r²SCAN run on Zr₄CuO₂ (zirconium copper oxide) (No. 63) finished: permittivity at 633 nm (ε1) = 0.64, permittivity at 633 nm (ε2) = 21